Simulation summary

## MnSi6 (Cmcm)
PET-OMat-S (machine-learned potential) results
lowest optical phonon frequency at Γ (imaginary shown as negative): -120.2 cm⁻¹

## TlY3 (Pm-3m, cubic), biaxially strained by -0.75% in the (111) plane
DFT-r2SCAN results
lowest optical phonon frequency at Γ (imaginary shown as negative): 81.34 cm⁻¹

## Mg3Zn5S6Se2 (P3m1)
PET-MAD-S 1.6 (machine-learned potential) results
lowest optical phonon frequency at Γ (imaginary shown as negative): 28.61 cm⁻¹

## CuGeNS (R3m)
PET-MAD-S 1.6 (machine-learned potential) results
lowest optical phonon frequency at Γ (imaginary shown as negative): -101.0 cm⁻¹

## NpAl3 (Pm-3m), +1.5% uniaxial strain along [110]
SevenNet-0 (machine-learned potential) results
remark: not the ground state
lowest optical phonon frequency at Γ (imaginary shown as negative): 86.83 cm⁻¹

## Ga4Te2SeS (R3m, rhombohedral)
HSE06+D3(BJ) results
lowest optical phonon frequency at Γ (imaginary shown as negative): 24.46 cm⁻¹

## KRb4I5 (Immm, orthorhombic)
DFT-PBEsol results
lowest optical phonon frequency at Γ (imaginary shown as negative): 22.70 cm⁻¹

## AlPt2Y (P6_3/mmc, hexagonal)
DFT-HSE06 results
lowest optical phonon frequency at Γ (imaginary shown as negative): 66.34 cm⁻¹

## Sn7Cu4Co (Cmm2, orthorhombic)
MACE-MPA-0 (machine-learned potential) results
lowest optical phonon frequency at Γ (imaginary shown as negative): 34.45 cm⁻¹

## Co2PdGe2 (P4/mbm, tetragonal)
MACE-MPA-0 (machine-learned potential) results
lowest optical phonon frequency at Γ (imaginary shown as negative): 45.34 cm⁻¹

## Pt2Zn4AlSi (P-6m2)
PET-OMAD-S (machine-learned potential) results
lowest optical phonon frequency at Γ (imaginary shown as negative): 50.40 cm⁻¹

## GaSc3Se3S3 (R3, rhombohedral)
MACE-MPA-0 (machine-learned potential) results
lowest optical phonon frequency at Γ (imaginary shown as negative): 69.62 cm⁻¹

## Ir2RuGe (Fm-3m, cubic)
PET-OMat-S (machine-learned potential) results
lowest optical phonon frequency at Γ (imaginary shown as negative): -74.20 cm⁻¹

## Hg3CuMg2O6 (C2/m, monoclinic)
MACE-MPA-0 (machine-learned potential) results
lowest optical phonon frequency at Γ (imaginary shown as negative): 59.47 cm⁻¹

## AlW6Mo (P4/mmm, tetragonal)
EAM (force field) results
lowest optical phonon frequency at Γ (imaginary shown as negative): 116.7 cm⁻¹

## Mn2FePt2CoAl2 (P-4m2)
DFT-r2SCAN results
remark: doubtful: the run may have ended in a false, metastable or unconverged electronic or spin state
lowest optical phonon frequency at Γ (imaginary shown as negative): -315.5 cm⁻¹

## AlMo4GeC2 (P-6m2, hexagonal)
DFT-HSE06 results
lowest optical phonon frequency at Γ (imaginary shown as negative): 76.69 cm⁻¹

## Ni2La3S6 (I4/mmm, tetragonal)
PET-MAD-S 1.6 (machine-learned potential) results
lowest optical phonon frequency at Γ (imaginary shown as negative): 45.99 cm⁻¹

## Ti3SbTe6 (R-3, rhombohedral)
PET-OMat-S (machine-learned potential) results
lowest optical phonon frequency at Γ (imaginary shown as negative): 27.37 cm⁻¹

## C8H6I4 (P-1, triclinic), at 1.5 GPa
r²SCAN+D3(BJ) results
lowest optical phonon frequency at Γ (imaginary shown as negative): 30.48 cm⁻¹

## LaCoZn6 (P4/mmm)
DFT-PBEsol results
remark: not the ground state
lowest optical phonon frequency at Γ (imaginary shown as negative): 41.94 cm⁻¹

## C4H8I4Sn (P-421c), at 3 GPa
rVV10 results
lowest optical phonon frequency at Γ (imaginary shown as negative): -26.20 cm⁻¹

## B7N5P2 (R3m, rhombohedral)
SevenNet-0 (machine-learned potential) results
lowest optical phonon frequency at Γ (imaginary shown as negative): 109.0 cm⁻¹

## Pd2NiGe4 (R-3m)
DFT-PBEsol results
lowest optical phonon frequency at Γ (imaginary shown as negative): 59.91 cm⁻¹

## InAg2LiCl6 (R3, rhombohedral)
PET-MAD-S 1.6 (machine-learned potential) results
lowest optical phonon frequency at Γ (imaginary shown as negative): 34.98 cm⁻¹

## Sc4ZnCdGa2 (P4/mmm)
SevenNet-0 (machine-learned potential) results
lowest optical phonon frequency at Γ (imaginary shown as negative): 38.29 cm⁻¹

## Li3NbO4 (P2/c)
DFT-PBEsol results
lowest optical phonon frequency at Γ (imaginary shown as negative): 111.6 cm⁻¹

## Sn2Mn2Lu (I4/mmm, tetragonal)
PET-OMat-S (machine-learned potential) results
remark: not the ground state
lowest optical phonon frequency at Γ (imaginary shown as negative): 58.35 cm⁻¹

## tetragonal Heusler Rh2MnSb
DFT-PBEsol results
lowest optical phonon frequency at Γ (imaginary shown as negative): 100.9 cm⁻¹

## CO2 (Pbcn, orthorhombic), at 3 GPa
HSE06+D3 results
lowest optical phonon frequency at Γ (imaginary shown as negative): -35.90 cm⁻¹

## C13H11Br2N2Sb (Cm, monoclinic), at 4 GPa
DFT-PBEsol results
lowest optical phonon frequency at Γ (imaginary shown as negative): 65.37 cm⁻¹
one-third of the trace of the high-frequency dielectric tensor: 4.574
long-wavelength index of refraction (isotropic average): 2.139

## Au3La4Ge (Pmm2, orthorhombic)
DFT-PBEsol results
lowest optical phonon frequency at Γ (imaginary shown as negative): 28.36 cm⁻¹